Simulation summary

compound & symmetry & functional & remark & result \\
\hline
Ga2Al3P2Sb3 & R3m & DFT-PBEsol & - & reciprocal of the direction-averaged inverse hole effective mass 0.152 mₑ; G_VRH 35.29 GPa; aggregate Young's modulus Y (VRH) 89.21 GPa; C11 116.0 GPa; C12 38.63 GPa \\
Ca3Ga2As4 & #15 & DFT-PBEsol & - & reciprocal of the direction-averaged inverse hole effective mass 0.182 mₑ; G_VRH 29.36 GPa; aggregate Young's modulus Y (VRH) 73.99 GPa; highest Gamma-point phonon wavenumber of the calculated cell 262.7 cm-1; polycrystalline Poisson's ratio ν (Hill average) 0.260; longitudinal sound speed in the polycrystalline material 4.558 km/s \\
GaAl4Sb5 & #82 & DFT (LDA) & - & reciprocal of the direction-averaged inverse hole effective mass 0.152 mₑ \\
Ba3B2Sn3O12 & #189 & DFT-r2SCAN & doubtful & reciprocal of the direction-averaged inverse hole effective mass 2.293 mₑ \\
Mg4Zn4S7Se & #156 & DFT-PBEsol & - & reciprocal of the direction-averaged inverse hole effective mass 0.636 mₑ; G_VRH 22.38 GPa; aggregate Young's modulus Y (VRH) 60.20 GPa; C11 98.39 GPa; C12 50.58 GPa \\
SrRhO6I & P312 & r²SCAN+rVV10 & - & reciprocal of the direction-averaged inverse hole effective mass 3.424 mₑ \\
Li3H3As2 & #6 & r²SCAN+D4 & - & reciprocal of the direction-averaged inverse hole effective mass 0.593 mₑ \\
Li2AgAuSnS4 & #23 & mBJ & - & reciprocal of the direction-averaged inverse hole effective mass 1.155 mₑ \\